DFT results

Compound & Symmetry & System & Method & Remark & Vacuum work function [eV] \\
\hline
BaPtZn3 & Cmc21 & (010) facet, 12.0 Å thick layer & r²SCAN & - & 2.85 \\
AsNi3S & - & (010) surface slab, thickness: approx. 13 Å, indexing: ordered cell, substitution: O for outermost S & HSE & - & 5.20 \\
CrPd4 & I4/m & (001) facet, 7.7 Å thick layer & r2SCAN+rVV10 & not the ground state & 4.85 \\
NbReS4 & P-1 & 2D slab, 1-layer & DFT-LDA & - & 6.05 \\